Simulation summary

Crystal; Space group; Functional; G [GPa]; Young's modulus [GPa]
Ta5Ru6Rh; Immm; DFT (PBEsol); 101; 271